First-principles data

amorphous-phase InGaZnO$_{4}$, O atom (neighbours Ga at 1.91 Å (which has 4 O), Ga at 1.92 Å (4 O), Ga at 1.97 Å (5 O), Zn at 2.06 Å (6 O)), undefected host, quenched structure no. 2, broadening width 1 eV, energies corrected to reproduce the experimental peak in ZnO
functional: r²SCAN with half a core hole
remark: such values missed their lab check; a learned potential made the glass
X-ray absorption onset E$_{onset}$ at the O K edge (0.25 Mb criterion): 533.08 eV
O K-edge XAS centroid (528–548 eV): 539.73 eV
O K-edge XAS peak position (1st of 2 peaks): 535.9 eV
energy of the 2nd of 2 peaks in the O K-edge XANES: 542.1 eV

Si, Se$_\text{Si}$, charge +2, atom: Se with 4 Si at 2.51 Å, part of the defect
functional: r²SCAN ΔSCF
remark: such values missed their lab check, which had only other elements; one k-point can split like atoms by about 0.3 eV; less sure, as charge may have moved towards the hole
Se 3d XPS chemical shift vs. Se on the Si site (q = 0): 1.36 eV
final-state relaxation contribution to the Se 3d BE shift (reference: Se on the Si sublattice at charge 0): 0.11 eV

monoclinic (P21/c) HfO2 with Sc on 6.25% of the cation sites and F on 3.12% of the anion sites, stress-free, one quasi-random Hf30Sc2O62F2 cell
functional: DFT (r2SCAN)
remark: not checked against measurements
energy relative to the polar orthorhombic Pca2_1 phase: -60.0 meV per formula unit

the reaction SiCl2F2* → SiClF2* + Cl* on Si-terminated TaSi2(10-12)
functional: harmonic transition-state theory on r²SCAN+rVV10//rev-vdW-DF2
remark: the same calculation in rev-vdW-DF2 missed its lab check on barriers
log₁₀ of the forward rate constant k$_{f}$ (s⁻¹) at 200 °C: 4.7
log₁₀ of the forward rate constant k$_{f}$ (s⁻¹) at 300 °C: 6.0
log₁₀ of the forward rate constant k$_{f}$ (s⁻¹) at 400 °C: 6.9
common logarithm of the rate constant of the back reaction in s⁻¹ per site, at 300 °C and unit coverages: -1.9
log10 of the probability of reaction per surface impingement from the gas at 300 °C: -7.4

C in Fd-3m, interstitial Co, charge -1
functional: PBEsol (partly with r²SCAN force constants) + T-matrix
remark: not checked against measurements; from a small supercell, whose images affect the defect strongly
frequency of resonant phonon scattering: 5.7 THz

amorphous SiO2 with 4.1 Si-CH3 per nm², etch step (*O)2Si(CH3)2 + HCl(g) → (*O)2SiCl(CH3) + CH4(g) (HCl replacing CH3), at the Si that starts bonded to O at 1.64, O at 1.65, C at 1.84 and C at 1.85 Å, whose 1.84 Å bond breaks, 1.45 nm² cell
functional: HSE06-D3(BJ)//r²SCAN+rVV10 with a CCSD(T) cluster correction
remark: not checked against measurements; may include the release of crowding strain; one patch of a glass that a learned potential made; one site of one small amorphous model
ΔE$_{rxn}$ with reactants and products at infinite separation: -1.27 eV
reaction energy before product desorption (relative to isolated reactants): -1.51 eV
desorption energy of the gas-phase product: 0.24 eV

wz-GaN:Zn,Mo with 6.25% Zn and 2.08% Mo as percentages of all cation sites, fully relaxed, single Ga$_{44}$Zn$_{3}$MoN$_{48}$ SQS
functional: DFT (LDA)
remark: not checked against measurements
kt2 (electromechanical coupling): 1.7 %

Pd$_{3}$B in Pnma, r²SCAN meta-GGA geometry, axes labelled b, a, c from longest to shortest
functional: LAK + Boltzmann transport with a constant mean free path
remark: the same calculation in r2SCAN missed its lab check
single-band carrier concentration at 295 K from the absolute value of the mean R$_{H}$: 4.83 ×10²² cm⁻³
Hall mobility per nm of mean free path at 295 K: 0.991 cm² V⁻¹ s⁻¹

monoclinic HfO$_{2}$, nearest-neighbor Va$_\text{O}$–La$_\text{Hf}$ pair, charge 0, spin 1/2, on the O site with 3 Hf at a mean 2.08 Å, about C1 symmetry, nucleus: Hf with 6 O at 2.06 to 2.17 Å, with the most spin
functional: hybrid DFT (HSE06)
remark: hardly checked against measurements for such a metal; the orbital term is left out, and may be large; the isotropic part lacks core polarization
¹⁷⁷Hf principal hyperfine coupling constant (smallest in magnitude): 146 MHz
¹⁷⁷Hf principal hyperfine coupling constant (middle by magnitude): 152 MHz
largest-magnitude principal value of the ¹⁷⁷Hf hyperfine tensor: 187 MHz

isolated Cu adatom on one Ag layer pseudomorphic with Ru(0001)
functional: DFT (PBEsol)
remark: not checked against measurements; the added element's arrangement is assumed
lowest hopping diffusion barrier: 0.071 eV

amorphous Si$_{3}$N$_{4}$ with surface densities of 4.3 NH$_{2}$ and 4.3 NH per nm², reaction N-H* + Hf(NEtMe)4 → N-Hf(NEtMe)3* + HNEtMe (Hf(NEtMe)4 = tetrakis(ethylmethylamido)hafnium), 2.33 nm² surface unit cell
functional: r²SCAN+rVV10
remark: one patch of a glass that a learned potential made; the slab has a lower form
Bader partial charge on the reacting H atom in the transition-state structure: 0.47 e
Bader partial charge on the reacting Hf atom in the transition-state structure: 2.44 e

amorphous In-Ga-Zn oxide (In:Ga:Zn = 3:1:2), In atom (bonded to 5 O at 2.04 to 2.17 Å), defect-free, quenched sample 2
functional: LAK on r²SCAN geometries
remark: such values missed their lab check, which had only other elements; a learned potential made the glass
C_Q(¹¹⁵In): -183 MHz

SnPd$_{5}$Si in P4/mmm, crystal structure from r2SCAN
functional: HSE06 + Boltzmann transport with a constant relaxation time
remark: the same calculation in r2SCAN missed its lab check on Hall coefficients for a constant mean free path
ordinary Hall effect (OHE) coefficient in a weak a-axis magnetic field at 295 K (negative for electrons): 7.12 ×10⁻¹⁰ m³/C
normal Hall coefficient at 295 K in a weak magnetic field parallel to c (negative for n-type conduction): 1.70 ×10⁻¹⁰ m³/C
295 K ordinary Hall coeff. (low field, avg. over directions, − for electrons, + for holes): 5.31 ×10⁻¹⁰ m³/C

bixbyite Y$_{2}$O$_{3}$, Pd$_\text{i}$
functional: DFT (r2SCAN)
minimum Pd–O interatomic distance in charge state +4: 2.06 Å
minimum Pd–O interatomic distance in charge state +3: 2.08 Å
minimum Pd–O interatomic distance in charge state 0: 1.99 Å
minimum Pd–O interatomic distance in charge state -2: 2.42 Å
minimum Pd–O interatomic distance in charge state -3: 2.46 Å

MoSi$_{2}$ in I4/mmm, Zn$_\text{i}$
functional: DFT (r2SCAN)
q$_{Bader}$(Zn): -1.28 e
atomic magnetic moment of zinc: 0.0 μ_B
trace of the relaxation volume tensor: 18.9 Å³
minimum Zn-Si distance: 2.15 Å
minimum Zn-Mo distance: 2.57 Å

interstitial O at the coincidence interface of Al3Sc(111) with O-terminated α-quartz SiO2(0001), most stable interstitial site, 0.87 nm² per solute atom, 3:4 coincidence of surface unit cells, 30° in-plane rotation, strain in SiO$_{2}$ of 1.7% and 1.7%
functional: DFT (r2SCAN)
remark: not checked against measurements; an idealized interface, with no sites tried inside the SiO2; the partner has distorted; a lower structure may exist
energy change on segregation from an interstitial site in bulk Al$_{3}$Sc (negative if energetically favourable): -2.17 eV